When the (001) face of Ca2Bi2O2S3 (C2/m) (terminated by a half-occupied layer of S, with Bi beneath, from the bulk band edges) is calculated with DFT-r2SCAN, the ionization potential is 5.14 eV.